Simulation summary

Calculations on a single Ni adatom on a 1.5% biaxially compressed Ni(111) surface with RPBE yield an adatom–Ni bond length (shortest) at the most stable site of 2.32 angstrom, an adatom height at the lowest-energy site, relative to the outermost atom of the clean surface of 1.83 angstrom, a Bader charge at the preferred adsorption site of 0.09 e, an abs(ms) of the adatom from Hirshfeld partitioning, lowest-energy adsorption site of 0.90 μB and a ΔE(hcp − fcc) of 0.013 eV.
With r²SCAN+rVV10, we obtain for H-covered Al(100) at a coverage of 18.9 H atoms/nm², starting from the clean surface (1.27 nm² supercell) a back bonds broken per computational cell of 0.0.
With DFT-PBEsol, we obtain for As_Si in β-Si3N4 (net charge -1, off-centre As in the optimised geometry, akin to an interstitial with an adjacent vacancy) (remark: its small supercell probably lowers the symmetry) an on-site force constant of As along the softest direction of 16.0 eV/Å², an on-site force constant of As along the intermediate principal axis of 19.2 eV/Å² and an on-site force constant of As along the stiffest direction of 27.4 eV/Å².
With DD-PBE0 on HSE06 geometries, we obtain for the C_i–O_i pair in 4H-SiC (4H polytype, charge -1, spin 1/2, about Cs symmetry, nucleus: Si with 4 C at 1.76 to 1.89 Å, 1.76 Å from the atom with the most spin) a local spin population from Voronoi analysis of 0.013 electrons.
Calculations on the reaction SiCl3N(CH3)2* → N(CH3)2* + SiCl3* on Si-terminated tetragonal MoSi2(112) with rev-vdW-DF2 (remark: not checked against measurements) yield an energy change of the surface reaction, each species adsorbed on its own of -0.83 eV.
Calculations on Er_Ti in rutile TiO2 with DD-RSH-CAM (remark: this method missed its lab check; 4f levels left out) yield a transition level (1+/1-) above Ev of 0.93 eV and a transition level (1+/1-) below Ec of 3.15 eV.
With HSE06 on r²SCAN geometries, we obtain for an In atom (bonded to 5 O; 3.62 Å from the defect) at an O vacancy holding two H (charge 0; as two H on metals; the missing O was bonded to 2 Ga and 1 Zn; nearest metals Zn at 1.8 Å, Ga at 2.0 Å, Ga at 2.2 Å, In at 3.6 Å and Zn at 3.7 Å) in amorphous InGaZnO4 (cooled at 270 K/ps) (remark: such values missed their lab check, which had only other elements; a learned potential made the glass; includes a lasting rearrangement of the glass) a ¹¹⁵In quadrupolar coupling constant C_Q of -260 MHz.
With HSE06 on r²SCAN+rVV10 geometries, we obtain for Al-doped tetragonal (P42/nmc) ZrO2 with Al on 6.25% of cation sites and compensating vacancies on 1.56% of O sites (εxx = εyy = 0% referred to the polar phase's (001) plane, this phase's own lowest-energy orientation, one SQS realization, Zr30Al2O63) (remark: not checked against measurements) a HOMO offset relative to the polar Pca2_1 film, with levels aligned at the anions of -0.14 eV and a conduction band minimum relative to that of the polar Pca21 film (aligned at the anions) of 0.07 eV.
With RPBE//rev-vdW-DF2, we obtain for BH2I(a) → BH2(a) + I(a) on the Mo(111) facet (remark: no saddle was found on the path; a reactant or product has no intact minimum) a highest energy on the proposed pathway, relative to the vapor-phase reactant of -0.12 eV.
Calculations on a C atom (in C8H13Pt; bonded to 3 H and C) of the adsorbed product of the step Pt(MeCp)Me3 → Pt(MeCp)Me2* + Me* on Ru(0001), with a quarter layer of O in hcp hollows (2×2) (coverage 0.99 per nm²) with PBEsol ΔSCF on r²SCAN+rVV10 geometries (remark: its lab check passed, but had no case like this; the product may have lower forms; the hole is probably overscreened in this small cell; a charge-transfer final state, so the main line may lie higher) yield a binding energy of the C 1s photoemission line (zero at the Fermi level, calibrated using one measured line) of 285.73 eV.
With hybrid DFT (HSE06), we obtain for the Ga interstitial embedded within the layer of free-standing monolayer GaTe (remark: the same atoms are lower as another defect; one charge is never the lowest in HSE06 (negative U); such values missed their lab check) a donor level (1+/0) above Ev of 1.45 eV, a donor level (1+/0) below Ec of 0.72 eV, a vacuum-referenced (+1/0) charge transition level of -4.28 eV, an acceptor level (0/1-) above Ev of 1.39 eV, an acceptor level (0/1-) below Ec of 0.78 eV and a vacuum-referenced (0/-1) charge transition level of -4.34 eV.
With rev-vdW-DF2, we obtain for Al(CH3)3Cl* on Al/Ni-terminated NiAl(110) a Bader charge on the adsorbate (net) of -0.78 e, a ΔWF on adsorption, 0.94 nm² per adsorbate of -0.26 eV and a highest harmonic wavenumber of the adsorbate of 3060 cm⁻¹.